We ran PET-OMAD-S+D3(BJ) (machine-learned potential) on ZrTiSe2H2Br2 in R3m (1 + 1 superlattice) and found that its elastic constant C44 is 15.58 GPa and its νH is 0.249.
When CoMn₃ in P6̄m2, No. 187 is calculated with MEAM (force field), the elastic constant C44 is 33.56 GPa, the νH is 0.367, the speed of sound (longitudinal, polycrystalline) is 5.235 km s⁻¹, the polycrystalline transverse sound velocity is 2.399 km s⁻¹ and the elastic Debye temperature θD is 351.8 K.
When NaAlTe2 in P-3m1 is calculated with MACE-MPA-0 (machine-learned potential), the elastic constant C44 is 14.65 GPa, the Γ-point frequency of the computational cell's topmost phonon branch is 249.0 1/cm, the νH is 0.266, the speed of sound (longitudinal, polycrystalline) is 3.467 km s⁻¹, the polycrystalline transverse sound velocity is 1.959 km s⁻¹ and the elastic Debye temperature θD is 215.6 K.
We ran PET-OMat-S (machine-learned potential) on Sc2TeSe in R3m and found that its elastic constant C44 is 51.89 GPa, its νH is 0.268, its speed of sound (longitudinal, polycrystalline) is 4.802 km s⁻¹, its polycrystalline transverse sound velocity is 2.705 km s⁻¹ and its elastic Debye temperature θD is 315.6 K.
We ran hybrid DFT (HSE06) on GaAgS₂ in P4̄m2, No. 115 and found that its elastic constant C44 is 29.49 GPa, its νH is 0.337, its speed of sound (longitudinal, polycrystalline) is 4.589 km s⁻¹, its polycrystalline transverse sound velocity is 2.276 km s⁻¹ and its elastic Debye temperature θD is 272.7 K. In experiments on GaAgS2 (I-42d), the Poisson's ratio is 0.37 and the Debye temperature is 255 K (T -> 0 K).
When PbCsAs in R3m, No. 160 is calculated with PET-OMAD-S (machine-learned potential), the elastic constant C44 is 13.87 GPa, the νH is 0.276, the speed of sound (longitudinal, polycrystalline) is 2.493 km s⁻¹, the polycrystalline transverse sound velocity is 1.387 km s⁻¹ and the elastic Debye temperature θD is 138.8 K.
We ran DFT (r2SCAN) on LiEuTeH in P4/nmm, No. 129 and found that its elastic constant C44 is 34.11 GPa, its Γ-point frequency of the computational cell's topmost phonon branch is 872.8 1/cm, its highest spin moment of any atom is 6.795 μ_B, its νH is 0.210, its speed of sound (longitudinal, polycrystalline) is 3.500 km s⁻¹ and its polycrystalline transverse sound velocity is 2.120 km s⁻¹.
We ran PET-OMat-S (machine-learned potential) on Hf₂YC₃ in P3̄m1, No. 164 and found that its elastic constant C44 is 131.1 GPa, its Γ-point frequency of the computational cell's topmost phonon branch is 586.6 1/cm, its νH is 0.233, its speed of sound (longitudinal, polycrystalline) is 5.992 km s⁻¹, its polycrystalline transverse sound velocity is 3.535 km s⁻¹ and its elastic Debye temperature θD is 488.3 K.
We ran PET-OMat-S (machine-learned potential) on ZnCo₂Si in P4/mmm, No. 123 and found that its elastic constant C44 is 115.8 GPa, its Γ-point frequency of the computational cell's topmost phonon branch is 383.5 1/cm, its νH is 0.295, its speed of sound (longitudinal, polycrystalline) is 6.135 km s⁻¹, its polycrystalline transverse sound velocity is 3.310 km s⁻¹ and its elastic Debye temperature θD is 491.2 K.
We ran PET-OMAD-S (machine-learned potential) on HfCu in P4/nmm and found that its elastic constant C44 is 70.71 GPa, its Γ-point frequency of the computational cell's topmost phonon branch is 171.7 1/cm, its νH is 0.311, its speed of sound (longitudinal, polycrystalline) is 3.994 km s⁻¹, its polycrystalline transverse sound velocity is 2.092 km s⁻¹ and its elastic Debye temperature θD is 274.3 K.
We ran MACE-MPA-0 (machine-learned potential) on ordered Ta₀.₅Nb₀.₅Au₃Zn₂ in P4/mmm, No. 123 (1/1 superlattice) and found that its elastic constant C44 is 57.45 GPa, its νH is 0.385, its speed of sound (longitudinal, polycrystalline) is 3.520 km s⁻¹, its polycrystalline transverse sound velocity is 1.524 km s⁻¹ and its elastic Debye temperature θD is 201.1 K.
We ran SevenNet-l3i5 (machine-learned potential) on NiCoW₂ in I4/mmm, No. 139 and found that its elastic constant C44 is 136.1 GPa, its Γ-point frequency of the computational cell's topmost phonon branch is 249.4 1/cm and its νH is 0.381.
When BaPdRuSi2 in I-4m2 is calculated with PET-OMAD-S (machine-learned potential), the elastic constant C44 is 57.20 GPa, the Γ-point frequency of the computational cell's topmost phonon branch is 350.2 1/cm, the νH is 0.230, the speed of sound (longitudinal, polycrystalline) is 4.382 km s⁻¹, the polycrystalline transverse sound velocity is 2.596 km s⁻¹ and the elastic Debye temperature θD is 315.5 K.
When PbFCl-type LaSeF in P4/nmm is calculated with SevenNet-l3i5 (machine-learned potential), the elastic constant C44 is 32.02 GPa, the Γ-point frequency of the computational cell's topmost phonon branch is 271.8 1/cm, the νH is 0.328, the speed of sound (longitudinal, polycrystalline) is 4.561 km s⁻¹, the polycrystalline transverse sound velocity is 2.308 km s⁻¹ and the elastic Debye temperature θD is 279.9 K.
When PtCoMo₂ in I4/mmm, No. 139 is calculated with EAM (force field), the elastic constant C44 is 82.97 GPa, the Γ-point frequency of the computational cell's topmost phonon branch is 215.2 1/cm and the νH is 0.387.
We ran MACE-MPA-0 (machine-learned potential) on FeMoTa₂ in P4/mmm, No. 123 and found that its elastic constant C44 is 74.18 GPa, its νH is 0.333, its speed of sound (longitudinal, polycrystalline) is 5.430 km s⁻¹, its polycrystalline transverse sound velocity is 2.716 km s⁻¹ and its elastic Debye temperature θD is 361.9 K.
We ran PET-OMat-S (machine-learned potential) on MgNd2CoCd in P4/mmm and found that its elastic constant C44 is 11.13 GPa, its Γ-point frequency of the computational cell's topmost phonon branch is 357.2 1/cm, its νH is 0.340, its speed of sound (longitudinal, polycrystalline) is 3.335 km s⁻¹, its polycrystalline transverse sound velocity is 1.640 km s⁻¹ and its elastic Debye temperature θD is 181.9 K.
When InPdPtY in P6₃mc, No. 186 is calculated with MACE-MPA-0 (machine-learned potential), the elastic constant C44 is 35.15 GPa, the νH is 0.334, the speed of sound (longitudinal, polycrystalline) is 3.917 km s⁻¹, the polycrystalline transverse sound velocity is 1.954 km s⁻¹ and the elastic Debye temperature θD is 237.2 K.
When BiInTe₂ in R3̄m, No. 166 is calculated with N12, the elastic constant C44 is 31.04 GPa, the νH is 0.225, the speed of sound (longitudinal, polycrystalline) is 2.790 km s⁻¹, the polycrystalline transverse sound velocity is 1.662 km s⁻¹ and the elastic Debye temperature θD is 170.3 K.
When GaAgSe₂ in P4̄m2, No. 115 is calculated with hybrid DFT (HSE06), the elastic constant C44 is 24.61 GPa, the νH is 0.339, the speed of sound (longitudinal, polycrystalline) is 3.837 km s⁻¹, the polycrystalline transverse sound velocity is 1.893 km s⁻¹ and the elastic Debye temperature θD is 216.1 K. In experiments on GaAgSe2 (chalcopyrite, I-42d), the Debye temperature is 156 K.
We ran PET-MAD-S 1.6 (machine-learned potential) on VRu2Zn in P4/mmm and found that its elastic constant C44 is 68.89 GPa, its νH is 0.317, its speed of sound (longitudinal, polycrystalline) is 5.514 km s⁻¹, its polycrystalline transverse sound velocity is 2.854 km s⁻¹ and its elastic Debye temperature θD is 401.3 K.
When ordered Hf₀.₅Ti₀.₅Ir in P4/mmm, No. 123 (1/1 superlattice) is calculated with SevenNet-l3i5 (machine-learned potential), the elastic constant C44 is 65.42 GPa, the νH is 0.393, the speed of sound (longitudinal, polycrystalline) is 4.205 km s⁻¹, the polycrystalline transverse sound velocity is 1.767 km s⁻¹ and the elastic Debye temperature θD is 234.5 K.
We ran PET-MAD-S 1.6 (machine-learned potential) on PdZrHfAg in P4mm, No. 99 and found that its elastic constant C44 is 72.77 GPa, its Γ-point frequency of the computational cell's topmost phonon branch is 175.0 1/cm, its νH is 0.316, its speed of sound (longitudinal, polycrystalline) is 4.061 km s⁻¹, its polycrystalline transverse sound velocity is 2.105 km s⁻¹ and its elastic Debye temperature θD is 262.4 K.
When 3R-WSe₂ is calculated with r²SCAN+rVV10, the elastic constant C44 is 14.37 GPa and the νH is 0.216.